DFT results

ZrMo2Se8 (C2/m); rVV10; E_form -0.34 eV atom⁻¹
TaW2N3 (Cm, No. 8); r²SCAN; E_form -0.55 eV atom⁻¹
Hg4BrCl5I2 (Fmm2); r2SCAN+D4 (remark: doubtful: it includes the strain energy of another functional's geometry); E_form -0.68 eV atom⁻¹
Ga2AlAsSe2S (Cm, No. 8); LDA; E_form -0.64 eV atom⁻¹